Simulation summary

* wurtzite GaN (space group P63mc), Mn on Ga's site next to interstitial Be, charge +2, spin 2, about Cs symmetry, nucleus: Ga with 4 N at 1.94 to 1.98 Å, 3.15 Å from the atom with the most spin, mean of 2 alike: HSE06 (remark: the isotropic part lacks core polarization) principal ⁶⁹Ga hyperfine value (smallest in size) 8.29 MHz, principal ⁶⁹Ga hyperfine value (middle in size) 8.58 MHz, principal ⁶⁹Ga hyperfine value (largest in size) 10.3 MHz
* β-Ga2O3 (space group C2/m, #12), O_{i}–Zr_{Ga} center, charge 0, spin 1/2, on the Ga site with 6 O at a mean 2.00 Å, about C1 symmetry, nucleus: Ga with 6 O at 1.86 to 2.18 Å, 3.35 Å from the atom with the most spin: HSE06 (remark: this charge is never the stable one; the isotropic part lacks core polarization) principal ⁶⁹Ga hyperfine value (smallest in size) -27.9 MHz, principal ⁶⁹Ga hyperfine value (middle in size) -30.5 MHz, principal ⁶⁹Ga hyperfine value (largest in size) -30.7 MHz